TiSn3S8 (R-3m) by SevenNet-l3i5 (machine-learned potential) -> lowest optical phonon at the zone centre (negative if imaginary) 51.97 cm⁻¹
PdCo5 (#187), -1.2% (11-20) biaxial strain by LDA -> density of states within about 0.2 eV of the Fermi level 0.927 states/eV per atom, spin polarisation near the Fermi level -61.58 %, largest spin moment on one atom 1.683 μB
Zr3Ta3Sb4 (#38) by vdW-DF-cx (remark: doubtful: it includes the strain energy of another functional's geometry) -> formation energy -0.14 eV/atom
HfSnO4 (#115), pressurized to 20 GPa by PBEsol -> volume 10.3 Å³/atom
Ti2ZnN2 (#99) by PBE -> lowest optical phonon at the zone centre (negative if imaginary) 77.35 cm⁻¹
In3As2Sb (P3m1) by PBEsol -> lattice constant a 4.408 Å, lattice constant c 10.81 Å, density 5.620 g/cm³, mean distance to the nearest neighbour 2.665 Å
spinel CdAl2O4 (Fd-3m), +1.6% uniaxial strain along [001] by GLLB-SC -> computed band gap 5.01 eV
RbLiTaNbO6 (#160) by LDA -> mean electron effective mass 0.68 m_e
HfZrSe4 (#119), +1.5% (001) biaxial strain by PET-OMat-S (machine-learned potential) -> energy relative to the unstrained cell 6.481 meV/atom, mean in-plane stress, positive in tension 2.479 GPa
AuAg2I3 (#63) by PBEsol -> volume 27.8 Å³/atom
LaRu2Zn (P63/mmc) by PBEsol -> formation energy -0.12 eV/atom
B2 WMo by PBE -> volume 16.0 Å³/atom